DFT results

* orthorhombic CuAu6Al (space group Cmmm, No. 65): r2SCAN meta-GGA mean Cu Bader volume 11.3 Å^3, mean Au Bader volume 19.0 Å^3, mean Al Bader volume 6.8 Å^3